According to PBEsol, Sn3Si2GeN8 [Cm] (at 5 GPa) has a volume of 10.8 Å³ per atom.
According to GFN1-xTB (tight binding), rhombohedral InGa3BP5 [R3m] has a volume of 21.0 Å³ per atom.
At the PBEsol level, orthorhombic Au3In2 [Fddd] (remark: doubtful: it relaxed to a cell whose proportions differ from the given one's by over 8%) shows a volume of 20.4 Å³ per atom.
According to r2SCAN+SOC, trigonal Ti6In2N [P-3m1] has a volume of 16.2 Å³ per atom.
According to PBEsol, tetragonal Ti4O5 [I4/m] (+2% strain applied along the [001] axis) has a volume of 9.9 Å³ per atom.
At the SevenNet-l3i5 (machine-learned potential) level, orthorhombic RuPtNi4Si6 [Pmm2] (remark: doubtful: it relaxed to a cell whose proportions differ from the given one's by over 8%) shows a volume of 12.2 Å³ per atom.
At the PET-OMat-S (machine-learned potential) level, triclinic GaB4As3PSb [P1] (under 12 GPa) shows a volume of 14.5 Å³ per atom.
At the HSE06 level, cubic ScCu4Cd [F-43m] shows a volume of 14.7 Å³ per atom.